Computed values

Within r²SCAN molecular dynamics, a lattice Si atom given an initial recoil energy in Si2N2O (in sinoite (c < b < a), an atom bonded to 3 N and 1 O in a 200-atom cell at 0 K, recoiling about 3° off a bond toward the bonded neighbour, 3° off-bond, 97° from the c axis, 0.1 Å from the O atom 1.6 Å ahead, one 32.6 eV recoil event) is found to have a closest approach between any oxygen atom and any silicon atom in the cell of 1.12 Å and a Si–Si distance of closest approach in the simulation cell of 2.27 Å.